ωB97M-V/SMD//B3LYP-D4 run on aqueous GeH2(SiH3)-OH + H3PO4 reaction (Ge–O cleavage, SiGe cluster model), 3 added explicit waters, c(etchant) = 1 mol/L, along the associative path (remark: this method missed its lab check; no saddle was found, so a constrained structure stands in for it) finished: ΔG(isolated reactants → transition state 2) for cleavage of the Ge–O bond at 25 °C = 13.8 kJ mol⁻¹
ωB97M-V/C-PCM//B3LYP-D4 run on aqueous reaction Si(NH2)2(OH)-NHSiH3 + HF + H3O⁺ (Si–N cleavage, silicon nitride cluster model), extra explicit H2O: 3, etchant: 1 mol/L, preassociated, mechanism: associative (remark: this method missed its lab check; in ωB97M-V/SMD it lies below a neighboring minimum, so is no barrier from that side) finished: free energy at 25 °C of the second activated complex (2 hydrogen transfers) relative to the sum of the individual reactant free energies = -58.9 kJ mol⁻¹
ωB97M-V/SMD//B3LYP-D4 run on aqueous oxidation of the Si-C bond of Si(OH)3-CH2SiH3 (a cluster model of SiC or SiCO) by HO2⁻, stepwise oxidative pathway, 1 M etchant, 3 added explicit waters (remark: this method missed its lab check; probably too high, as this functional overestimates saddles with a long O-O bond) finished: Gibbs energy of the second transition state relative to the separated reactants (C-O forms, Si-C breaks, O-O breaks and H transfer, 25 °C) = 114.7 kJ/mol
r2SCAN-D4/SMD//B3LYP-D4 run on Ge–Si hydrolysis (cluster: GeH(GeH3)2-SiH3, model for: SiGe, reagent and solvent: water), model with 3 extra explicit waters, reacting directly in pure water without forming an adduct (remark: this method missed its lab check; in ωB97M-V/SMD it lies below a neighboring minimum, so is no barrier from that side) finished: free energy at 25 °C of the second activated complex (2 hydrogen transfers) relative to the sum of the individual reactant free energies = 173.3 kJ mol⁻¹
DLPNO-CCSD(T)/CBS//B3LYP-D4 plus ωB97M-V/SMD solvation run on hydrolysis of the Si–N bond in the silicon nitride cluster model Si(NH2)2F-NHSiH3 by water in aqueous solution, 1 further explicit water, in pure water, associative path (remark: this method missed its lab check; in ωB97M-V/SMD it lies below a neighboring minimum, so is no barrier from that side) finished: ΔG‡(TS2, H transfer) measured from the separated reactants at 25 °C = 46.0 kJ mol⁻¹, Gibbs free energy change at 25 °C from the isolated reactants to the third transition state (transfer of hydrogen) = 47.6 kJ mol⁻¹
PBE0-D3(BJ)/SMD//B3LYP-D4 run on Ge–H bond cleavage in the germanium cluster model Ge(GeH3)F2-H by HF2⁻ in aqueous solution, 3 added explicit waters, c(etchant) = 1 mol/L, along the associative path (remark: this method missed its lab check; in ωB97M-V/SMD it lies below a neighboring minimum, so is no barrier from that side) finished: relative free energy ΔG of transition state 2 (Ge–F bond making accompanied by 2 H transfers) at 25 °C with the separated reactants taken as zero = 61.5 kJ mol⁻¹
LC-ωPBE-D3(BJ)/SMD//B3LYP-D4 run on Al(OH)2(H2O)–SbH2 + H3O⁺(aq) (Al–Sb acid hydrolysis, AlSb cluster model), reactants plus 3 explicit H2O, etchant conc. 1 M, hydrolysis route (remark: this method missed its lab check; in ωB97M-V/SMD it lies below a neighboring minimum, so is no barrier from that side; includes the metal's uptake of water; the metal may hold too few waters) finished: ΔG‡(TS2, H transfer) measured from the separated reactants at 25 °C = 13.9 kJ mol⁻¹
LC-ωPBE-D3(BJ)/SMD//B3LYP-D4 run on the aqueous cleavage of the Si-H bond of SiF3-H by water, 3 further explicit waters, in pure water, associative path (remark: this method missed its lab check; in ωB97M-V/SMD it lies below a neighboring minimum, so is no barrier from that side) finished: ΔG‡(TS2, H transfer) measured from the separated reactants at 25 °C = -0.2 kJ mol⁻¹
LC-ωPBE-D3(BJ)/SMD//B3LYP-D4 run on HF attack on SiH3-Br with Si–Br cleavage in water, 3 added explicit waters, c(etchant) = 1 mol/L, along the associative path (remark: this method missed its lab check; no saddle was found, so a constrained structure stands in for it) finished: ΔG(isolated reactants → transition state 2) for cleavage of the Si–Br bond at 25 °C = 21.5 kJ mol⁻¹
ωB97M-V/SMD//B3LYP-D4 run on OH⁻-induced cleavage in water of the Ge–Si bond in a Ge(OSiH3)(SiH3)2-SiH3 cluster representing SiGe below its native oxide layer, 3 added explicit waters, c(etchant) = 1 mol/L, along the associative path (remark: this method missed its lab check; no saddle was found, so a constrained structure stands in for it) finished: ΔG(isolated reactants → transition state 2) for cleavage of the Ge–Si bond at 25 °C = 94.1 kJ mol⁻¹
PBE0-D3(BJ)/SMD//B3LYP-D4 run on the aqueous cleavage of the Si-Si bond of SiF-Si across the dimer of a nine-atom cage cut from Si(100) and capped with H (a cluster model of silicon) by F⁻, 3 further explicit waters, etchant at 1 mol/L, associative path (remark: this method missed its lab check; no saddle was found, so a constrained structure stands in for it) finished: free energy of the second transition state (Si–Si bond breaking) with respect to the isolated reactants at 25 °C = 42.9 kJ mol⁻¹, free-energy change at 25 °C on going from the isolated reactants to the third transition state (formation of the Si-O bond) = 43.7 kJ mol⁻¹
ωB97M-V/C-PCM//B3LYP-D4 run on aqueous cleavage of the Si-O bond of Si(OH)2-O in the ring Si(OH)2O(Si(OH)2O)2 (a cluster model of strained SiO2) by HF with H3O⁺, extra explicit H2O: 3, etchant: 1 mol/L, preassociated, mechanism: associative (remark: this method missed its lab check; in ωB97M-V/SMD it lies below a neighboring minimum, so is no barrier from that side) finished: ΔG‡(TS2, H transfer) measured from the separated reactants at 25 °C = 39.8 kJ mol⁻¹
ωB97M-V/C-PCM//B3LYP-D4 run on aqueous cleavage of the Si-O bond of Si(OH)2-O in the ring Si(OH)2O(Si(OH)2O) (a cluster model of strained SiO2) by HF with H3O⁺, extra explicit H2O: 3, etchant: 1 mol/L, preassociated, mechanism: associative (remark: this method missed its lab check; a structure keeps a stray imaginary mode) finished: ΔG(TS2, Si–O cleavage + 3 H transfers) vs. separated reactants at 25 °C = 8.9 kJ mol⁻¹
r2SCAN-D4/SMD//B3LYP-D4 run on Ga-As bond breaking by OH⁻(aq) in GaAs modeled as a Ga(OH)2(H2O)-AsH2 cluster, no further explicit waters, etchant at 1 mol/L, hydrolysis (remark: this method missed its lab check; in ωB97M-V/SMD it lies below a neighboring minimum, so is no barrier from that side; includes the metal's uptake of water; the metal may hold too few waters; with so few waters the separated reactants lie too high, so the etchant seems too reactive) finished: ΔG‡(TS2, H transfer) measured from the separated reactants at 25 °C = -38.5 kJ mol⁻¹
ωB97M-V/C-PCM//B3LYP-D4 run on the aqueous cleavage of the Si-O bond of Si(NH2)2(OH)-OSiH3 (a cluster model of silicon oxynitride) by acid hydrolysis with H3O⁺, 3 further explicit waters, etchant at 1 mol/L, associative path (remark: this method missed its lab check; in ωB97M-V/SMD it lies below a neighboring minimum, so is no barrier from that side) finished: ΔG‡(TS2, H transfer) measured from the separated reactants at 25 °C = -10.3 kJ mol⁻¹
LC-ωPBE-D3(BJ)/SMD//B3LYP-D4 run on H3PO4-aided aqueous reaction of water with the SiO2 model cluster Si(OSiH3)2F-OSiH3 that breaks the Si–O bond, 3 added explicit waters, c(etchant) = 1 mol/L, along the associative path (remark: this method missed its lab check; in ωB97M-V/SMD it lies below a neighboring minimum, so is no barrier from that side) finished: ΔG‡(TS2, H transfer) measured from the separated reactants at 25 °C = 50.0 kJ mol⁻¹, Gibbs free energy change at 25 °C from the isolated reactants to the third transition state (transfer of hydrogen) = 53.1 kJ mol⁻¹, ΔG(isolated reactants → Si–O cleavage TS4) at 25 °C = 56.6 kJ mol⁻¹
PBE0-D3(BJ)/SMD//B3LYP-D4 run on the aqueous cleavage of the Si-O bond of Si(OH)2F-OSiH3 (a cluster model of SiO2) by acid hydrolysis with H3O⁺, 2 further explicit waters, etchant at 1 mol/L, associative path (remark: this method missed its lab check; in ωB97M-V/SMD it lies below a neighboring minimum, so is no barrier from that side; the vibrations don't confirm a saddle; probably too high, as the hydronium must stay beside the bond) finished: ΔG‡(TS2, H transfer) measured from the separated reactants at 25 °C = 74.6 kJ mol⁻¹
PBE0-D3(BJ)/SMD//B3LYP-D4 run on the aqueous cleavage of the Si-Si bond of SiH2(OH)-SiH2PH2 (a cluster model of phosphorus-doped silicon) by OH⁻, 3 further explicit waters, etchant at 1 mol/L, associative path (remark: this method missed its lab check; in ωB97M-V/SMD it lies below a neighboring minimum, so is no barrier from that side) finished: free energy of the second transition state (Si–Si bond breaking) with respect to the isolated reactants at 25 °C = 18.2 kJ mol⁻¹
ωB97M-V/SMD//B3LYP-D4 run on aqueous cleavage of the Si-O bond of Si(OH)2(O⁻)-OSiH3 (a cluster model of SiO2 in an alkali) by water (helped by H3PO4), 3 added explicit waters, c(etchant) = 1 mol/L, along the associative path (remark: this method missed its lab check; in ωB97M-V/SMD it lies below a neighboring minimum, so is no barrier from that side) finished: ΔG‡(TS2, H transfer) measured from the separated reactants at 25 °C = -8.6 kJ mol⁻¹, Gibbs free energy change at 25 °C from the isolated reactants to the third transition state (transfer of hydrogen) = -4.6 kJ mol⁻¹
PBE0-D3(BJ)/SMD//B3LYP-D4 run on the aqueous cleavage of the Si-O bond of Si(NHSiH3)2(OH)-OSiH3 (a cluster model of silicon oxynitride) by HF, 3 further explicit waters, etchant at 1 mol/L, associative path (remark: this method missed its lab check; in ωB97M-V/SMD it lies below a neighboring minimum, so is no barrier from that side) finished: ΔG‡(TS2, H transfer) measured from the separated reactants at 25 °C = 42.5 kJ mol⁻¹
PBE0-D3(BJ)/SMD//B3LYP-D4 run on Si nitride Si-N scission by H3PO4 (Si(NHSiH3)(NH2)2-NH2 cluster, aqueous phase), 3 added explicit waters, c(etchant) = 1 mol/L, along the associative path (remark: this method missed its lab check; in ωB97M-V/SMD it lies below a neighboring minimum, so is no barrier from that side) finished: free energy at 25 °C of the second activated complex (2 hydrogen transfers) relative to the sum of the individual reactant free energies = -28.6 kJ mol⁻¹
ωB97M-V/SMD//B3LYP-D4 run on the aqueous oxidation of the Si-Ge bond of SiH2(OH)-GeH3 (a cluster model of SiGe) by peracetic acid, 3 further explicit waters, etchant at 1 mol/L, multistep oxidation (remark: this method missed its lab check; in ωB97M-V/SMD it lies below a neighboring minimum, so is no barrier from that side) finished: free energy at 25 °C of the second activated complex (2 hydrogen transfers) relative to the sum of the individual reactant free energies = 63.4 kJ mol⁻¹
r2SCAN-D4/SMD//B3LYP-D4 run on the aqueous cleavage of the Si-N bond of Si(OH)3-NH2 (a cluster model of silicon nitride) by water (helped by NH3), 3 further explicit waters, etchant at 1 mol/L, associative path (remark: this method missed its lab check; in ωB97M-V/SMD it lies below a neighboring minimum, so is no barrier from that side) finished: ΔG‡(TS2, H transfer) measured from the separated reactants at 25 °C = -4.7 kJ mol⁻¹
PBE0-D3(BJ)/SMD//B3LYP-D4 run on cleavage of the Si–H bond in the silicon cluster model Si(SiH3)3–H by NH3 in aqueous solution, direct reaction in 1 M etchant without forming an adduct, 3 extra explicit solvent waters (remark: this method missed its lab check; in ωB97M-V/SMD it lies below a neighboring minimum, so is no barrier from that side) finished: ΔG‡(TS2, H transfer) measured from the separated reactants at 25 °C = 142.7 kJ mol⁻¹
LC-ωPBE-D3(BJ)/SMD//B3LYP-D4 run on breaking of the Si–O bond by aqueous H3PO4 in a Si(NH2)3-OSiH3 cluster representing silicon oxynitride, 3 added explicit waters, c(etchant) = 1 mol/L, along the associative path (remark: this method missed its lab check; in ωB97M-V/SMD it lies below a neighboring minimum, so is no barrier from that side) finished: free energy at 25 °C of the second activated complex (2 hydrogen transfers) relative to the sum of the individual reactant free energies = 3.3 kJ mol⁻¹
ωB97M-V/C-PCM//B3LYP-D4 run on aqueous-phase oxidation of Ga(OH)2(H2O)-PH2 (a model cluster for GaP) with Br2 at the Ga-P bond, stepwise oxidative pathway, 1 M etchant, 3 added explicit waters (remark: this method missed its lab check; no saddle was found, so a constrained structure stands in for it; includes the metal's uptake of water; the metal may hold too few waters) finished: G(TS2) − ΣG(isolated reactants) for the P–Br bond-forming step at 25 °C = -146.2 kJ mol⁻¹
LC-ωPBE-D3(BJ)/SMD//B3LYP-D4 run on aqueous-phase H3O⁺-promoted hydrolysis of the Si–N linkage in a Si(OSiH3)2(NH2)-NHSiH3 cluster representing silicon oxynitride, 3 added explicit waters, c(etchant) = 1 mol/L, along the associative path (remark: this method missed its lab check; in ωB97M-V/SMD it lies below a neighboring minimum, so is no barrier from that side) finished: ΔG‡(TS2, H transfer) measured from the separated reactants at 25 °C = 8.0 kJ mol⁻¹
DLPNO-CCSD(T)/CBS//B3LYP-D4 plus ωB97M-V/SMD solvation run on Ge-H bond cleavage in Ge(SiH3)(OH)2-H (a cluster model of SiGe) by F⁻ in aqueous solution, 3 added explicit waters, c(etchant) = 1 mol/L, along the associative path (remark: this method missed its lab check; no saddle was found, so a constrained structure stands in for it; in ωB97M-V/SMD it lies below a neighboring minimum, so is no barrier from that side) finished: ΔG(isolated reactants → transition state 2) for cleavage of the Ge–H bond at 25 °C = 140.7 kJ mol⁻¹
PBE0-D3(BJ)/SMD//B3LYP-D4 run on aqueous-phase silicon–nitrogen bond hydrolysis assisted by H3PO4 in silicon nitride modeled as the Si(NH2)2(OH)-NH2 cluster, 3 added explicit waters, c(etchant) = 1 mol/L, along the associative path (remark: this method missed its lab check; in ωB97M-V/SMD it lies below a neighboring minimum, so is no barrier from that side) finished: free energy at 25 °C of the second activated complex (2 hydrogen transfers) relative to the sum of the individual reactant free energies = -22.1 kJ mol⁻¹
ωB97M-V/SMD//B3LYP-D4 run on Si–O hydrolysis (cluster: Si(OSiH3)2(OCH3)-OSiH3, model for: SiO2, reagent and solvent: water), associative reaction in pure water with 3 more waters included explicitly (remark: this method missed its lab check; in ωB97M-V/SMD it lies below a neighboring minimum, so is no barrier from that side) finished: ΔG‡(TS2, H transfer) measured from the separated reactants at 25 °C = 82.0 kJ mol⁻¹, Gibbs free energy change at 25 °C from the isolated reactants to the third transition state (transfer of hydrogen) = 78.0 kJ mol⁻¹, ΔG(isolated reactants → Si–O cleavage TS4) at 25 °C = 71.6 kJ mol⁻¹
ωB97M-V/SMD//B3LYP-D4 run on wet-etch step in which aqueous HF2⁻ breaks the SiH2-Si bond on a Si(100)-like edge of the H-capped Si10 cage, 3 added explicit waters, c(etchant) = 1 mol/L, along the associative path (remark: this method missed its lab check; no saddle was found, so a constrained structure stands in for it) finished: free energy of the second transition state (Si–Si bond breaking) with respect to the isolated reactants at 25 °C = 92.2 kJ mol⁻¹
r2SCAN-D4/SMD//B3LYP-D4 run on aqueous cleavage of the Si-O bond of SiH-O at a corner of the cage Si4O6, whose other corners bear H (a cluster model of hydrogen silsesquioxane) by HF with H3O⁺, extra explicit H2O: 3, etchant: 1 mol/L, preassociated, mechanism: associative (remark: this method missed its lab check; in ωB97M-V/SMD it lies below a neighboring minimum, so is no barrier from that side) finished: ΔG(TS2, Si–O cleavage + 2 H transfers) vs. separated reactants at 25 °C = 28.6 kJ mol⁻¹